Computed values

AgZn2InSe4 in I-42m by AM05 (remark: without LO-TO splitting) -> highest zone-center phonon 219 cm⁻¹
YScCuAg in P4mm by PET-MAD-S 1.6 (machine-learned potential) (remark: without LO-TO splitting) -> highest zone-center phonon 201 cm⁻¹